Calculated properties

compound  symmetry  case  theory  remark  result
Ni2Si  #62  freestanding nanowire (growth direction [010], diameter 1.05 nm), wire stoichiometry Ni20Si10, 30 atoms in the 1D unit cell, temperature 300 K, axial current flow  r²SCAN  not checked against measurements; magnetic here, unlike the bulk, perhaps spuriously; functionals differ widely on its moments; its moments gain little, and may vanish with more k-points  ballistic Landauer conductance at μ − EF = -0.2 eV 6.65 G₀; ballistic Landauer conductance at μ − EF = -0.1 eV 6.79 G₀; ballistic Landauer conductance at μ − EF = +0.1 eV 6.28 G₀; ballistic Landauer conductance at μ − EF = +0.2 eV 7.88 G₀
clean Mo(110) surface  -  band of the bend of CH bonded to two C and Co (mixed with the C-C stretch of CH bonded to two C and Co; the 4th highest in wavenumber of 6 such; 2 modes per cell) at the reacting site after the step CoCp(CO)2 → Co(C5H5)(CO)* + CO*, 1.1 nm² supercell  r²SCAN+rVV10  not checked against measurements; the product may have lower forms  absolute IR intensity A per cell (E-field perpendicular to the surface) 0.8 km/mol
amorphous In-Zn oxide (In:Zn = 1:2)  -  O atom (neighbours Zn at 2.01 Å (which has 5 O), Zn at 2.03 Å (4 O), Zn at 2.12 Å (4 O), In at 2.13 Å (6 O)), defect-free, quenched sample 7, 1 eV broadening, energy scale calibrated to ZnO's measured peak  r²SCAN with a full core hole  not checked against measurements; a learned potential made the glass  O K-edge absorption intensity at the top of peak 1 of 3 (as a cross section) 1.27 Mb; maximum cross-section σ_max of O K-edge absorption peak 2 of 3 0.73 Mb; O K-edge XAS peak height (absolute cross section, 3rd of 3 peaks) 0.55 Mb
rutile SnO2(110) hydroxylated to 4.7 terminal OH and 4.7 bridging OH per nm²  -  O atom (in HO2; bonded to O, and to Sn of the surface; accepting an H bond from O) of the adsorbed product of the step OH* + H2O2 → OOH* + H2O, 0.78 nm⁻² coverage  HSE06 ΔSCF on r²SCAN+rVV10 geometries  not checked against measurements; the product may have lower forms  O 1s BE shift (ref. O bound to H and O in H2O2 gas) -3.52 eV
hydroxylated (001) face of monoclinic-phase HfO2 bearing 7.6 bridging OH groups per square nanometer  -  Cl atom (bonded to Mo, and to Hf of the surface; accepting an H bond from O) of intact adsorbed MoO2Cl2, 0.95 nm⁻² coverage  r²SCAN+rVV10  -  length of the Cl–Mo bond 2.61 angstrom; chlorine–hafnium bond distance to the surface 2.93 angstrom; d(H···A) of the H-bond accepted from O 2.25 angstrom; height relative to the topmost heavy atom of the surface before adsorption 1.5 angstrom
monoclinic ZrO2  #14  nearest-neighbor Ta_{Zr}–Sr_{Zr} pair, charge 0, spin 1/2, about C1 symmetry, nucleus: Ta with 7 O at 1.86 to 2.26 Å, part of the defect, 3.92 Å from the atom with the most spin  PBEsol on HSE06 geometries  transition-metal guests' couplings missed their lab check; this charge is never the stable one; the isotropic part lacks core polarization  anisotropic hf constant b(¹⁸¹Ta) (defined by A∥ = a + 2b) 0.09 MHz
Nb on Zr's site in free-standing monolayer 1T-ZrSe2  -  -  r²SCAN+rVV10 with spin–orbit coupling  depends on the cell's size; such values missed their lab check  acceptor level (−/0) above Ev 0.61 eV; acceptor level (−/0) below Ec 0.08 eV; charge-state transition energy E(0/-1) on the absolute vacuum scale -5.22 eV
dangling bond of N3≡Ga• type near the SiO2 interface with both polar faces of Al0.25Ga0.75N  -  0.6 Å into the Al0.25Ga0.75N from interface 1, the metal face, (0001), of Al0.25Ga0.75N against SiO2, total charge 0, reaction: among the atoms of Ga-H + H2O, a step that breaks Ga-H and O-H and forms Ga-O and H-H  r²SCAN+rVV10  one path at one site in one model; a more direct path may be much lower; not checked against measurements  relative energy of the transition structure (zero: neutral passivated defect alone + gaseous H2O) -1.48 eV
gallium zinc oxide (amorphous, 2 Ga per 1 Zn)  -  Ga atom (bonded to 4 O at 1.83 to 1.87 Å) (the higher in coupling of 2 such), quenched structure 3, no defects  HSE06 on r²SCAN geometries  such values missed their lab check; a learned potential made the glass  ⁷¹Ga quadrupole coupling constant (C_Q) -10.7 MHz
the gas-phase protolysis BBrF2 + HF → BF3 + HBr  -  -  transition-state theory with Eckart tunneling on CCSD(T)//ωB97X-D3(BJ)  the same calculation in ωB97M-V missed its lab check on rates; its basis overbinds saddles with such heavy atoms, so the barrier is probably too low  log₁₀ of the second-order rate constant (cm³ molecule⁻¹ s⁻¹) in the infinite-pressure limit at 100 °C -20.1; log₁₀ of the second-order rate constant (cm³ molecule⁻¹ s⁻¹) in the infinite-pressure limit at 200 °C -18.6; log₁₀ of the second-order rate constant (cm³ molecule⁻¹ s⁻¹) in the infinite-pressure limit at 300 °C -17.7; log₁₀ of the second-order rate constant (cm³ molecule⁻¹ s⁻¹) in the infinite-pressure limit at 400 °C -16.9
atomic I adsorbed on Si-terminated C54-TiSi2(111) precovered with 4.4 CH3CH(CH3)O per nm²  -  1.36 nm² cell  RPBE//rev-vdW-DF2  the same calculation in rev-vdW-DF2 missed its lab check on clean surfaces; the surface itself rearranges; the layer rearranges into a higher form than its reference, and a lower one may exist; the layer has a lower arrangement that the search missed; the search may have missed a lower arrangement of the layer  binding energy to the surface (negative if bound) -1.00 eV; change in adsorption energy relative to the clean surface (positive = weaker binding) 0.96 eV
the aqueous conversion of [Ca(SO4)(OH)(H2O)5]⁻ (distorted pentagonal bipyramidal, singlet, ligand bound by 1 sulfuryl O) to [Ca(SO4)(OH)(H2O)6]⁻ (dodecahedral, singlet, ligand bound by 1 sulfuryl O)  -  balanced by liquid water; ligand, in any protonation state: sulfate  r²SCAN-D4/SMD//B3LYP-D4 with no outer waters  not checked against measurements  change in standard Gibbs free energy at 25 °C 5.8 kJ mol⁻¹
V on Ti's site in amorphous Ti42Si8N50  -  mean over sites  r²SCAN  not checked against measurements; a learned potential made the glass  energy of substitution with V and Ti chemical potentials taken from the bulk elements 1.06 eV
cleavage of the Si-N bond in Si(NH2)(OH)2-NHSiH3 (Si3N4 cluster model) by aqueous HF in the presence of HCl  -  microsolvated by 3 additional H2O, c(preassociated etchant) = 1 mol/L, associative path  LC-ωPBE-D3(BJ)/SMD//B3LYP-D4  this method missed its lab check; the change with temperature is unreliable; probably overstates the barrier, as another protonated group would leave first; rough, as its top isn't a saddle; ωB97M-V's Si-N barriers are far below those from measured etch rates  log10 of the Eyring rate constant per bond (s⁻¹) at 80 °C and 1 M preassociated etchant 9.0
a Si dangling bond (backed by two Si and one O) near the interface of SiO2 on Si(001) (model 3)  -  0.7 Å into the Si from interface 2, total charge 0, reaction: Si-H + HF → Si-F + H2  RPBE  one path at one site in one model; an end point may not be fully relaxed; the path dips below its end; the products have a lower arrangement; not checked against measurements  product-state energy referenced to the isolated neutral passivated defect and gaseous HF 0.49 eV
the aqueous cleavage of the Si-Si bond of SiH2(NH2)-SiH3 (a cluster model of silicon-rich nitride) by HF2⁻  -  3 further explicit waters, etchant at 1 mol/L, associative path  ωB97M-V/SMD//B3LYP-D4  this method missed its lab check; the change with temperature is unreliable  ΔG‡ at 80 °C (maximum rise in G from the reactants or any prior minimum) 50.5 kJ mol⁻¹; lg(k/s⁻¹) per bond from Eyring theory at 80 °C and c(etchant) = 1 mol/L 5.4
HfO2 (Pca2₁) doped with Sn at 6.25% of the cation sublattice  -  (111) layer under equibiaxial strain of -2%, one Hf30Sn2O64 special quasi-random cell, domain-wall-free switching with interchange of spacer and polar sublayers  r²SCAN+rVV10  this method missed its lab check; another path to the same state is lower; real films switch at far lower fields  homogeneous-switching coercive field from the path's steepest slope, forward 13.1 MV/cm; backward intrinsic coercive field (maximum-slope estimate from the switching path) 13.1 MV/cm
a-Al2O3/β-Ga2O3(-201)  -  O atom (bonded to 1 H at 1.00 Å and 2 Al at 1.76 to 1.80 Å; bonded to the added H; 1.2 Å into the amorphous Al2O3 from the interface) at an O vacancy with added H (charge +3; 1.6 Å into the amorphous Al2O3 from the interface) in a stack  HSE06 ΔSCF  atoms' shifts narrowly missed their lab check; one small model of the interface; the glass has partly ordered; includes a wider rearrangement of the stack; atoms move off their sites; the passivant doesn't stay bonded at the defect  EB(O 1s, with defect) − EB(O 1s, same atom without defect) 2.61 eV
oxygen vacancy near the a-La2O3/a-SiO2 interface  -  1.2 Å into the amorphous SiO2 from interface 1, total charge +1, reaction: Si-H-Si → Si-Si + H on a nearby anion  HSE06 + transition-state theory with a kT/h prefactor  one path at one site in one model; not checked against measurements  base-10 logarithm of the zero-point-corrected forward rate in s⁻¹ at 125 °C -11.8; base-10 logarithm of the zero-point-corrected forward rate in s⁻¹ at 400 °C -1.5
added Pd atom in a-Ta50N32O18  -  largest interstitial voids as initial sites, relaxed, arithmetic mean over sites  r²SCAN  this method missed its lab check; a learned potential made the glass; the glass settled further at some sites; other atoms move most in some hops; single hops understate the barrier to diffusion  Em of the easiest single hop 1.26 eV; solution energy at the saddle point of the lowest-barrier hop, relative to bulk Pd 2.18 eV
H interstitial in 1:1:1 (In:Sn:Zn) amorphous In-Sn-Zn oxide  -  N = 150 atoms, sample 4  HSE06 (relaxed in HSE06)  a learned potential made the glass; not checked against measurements; the RPA puts such levels lower in energy  conduction band minimum minus the (+1/-1) transition level from the lowest formation energy over sites in each charge state (only the hydride included for -1) -1.25 eV; (+1/-1) charge transition level below the conduction band minimum, between the most stable site of each charge state -0.76 eV
solvated second intermediate (INT2) in F⁻ cleavage of the Si-Sn bond of cluster SiH2(OH)-SnH3 (SiGeSn model) in aqueous solution  -  3 further explicit waters, etchant at 1 mol/L, associative path; at this point: with the bond broken and a new group on the center  B3LYP-D4/C-PCM  -  Si–Sn distance to the leaving group 4.450 angstrom; new-bond length d(Si–F) 1.635 angstrom; angle subtended at the central atom by the added group and the leaving group 166 degrees
K atom occupying an Ru site in amorphous Ru70Ta30  -  averaged over sites  RPBE on r²SCAN geometries  the same calculation in r2SCAN missed its lab check; a learned potential made the glass; some hops differ from the host atom's; only 1 site gave a value; sites were chosen for an easy hop of the host's atom  activation energy of the vacancy hop relative to that of Ru itself (difference in barriers minus vacancy binding) -3.05 eV
wurtzite AlN  P63mc  B on Al's site next to a vacancy of N, charge +2, spin 1/2, about Cs symmetry, nucleus: Al with 4 N at 1.88 to 1.91 Å, 3.0 Å from the atom with the most spin, mean of 2 alike  HSE06  -  Voronoi atomic spin population ρ 0.004 electrons; PAW-sphere s spin population of the atom 0.001 electrons; PAW-sphere p spin population of the atom 0.002 electrons; Nd↑ − Nd↓ in the atom's PAW sphere 0.001 electrons